compound  space group  system  theory  EA [eV]
(110)-oriented CsIF surface  I4/mmm  t_film = 12.3 Å  HSE06 hybrid DFT  2.60
(100)-oriented K3InBr4 surface  I4/mmm  t_film = 16.3 Å  r2SCAN meta-GGA  1.84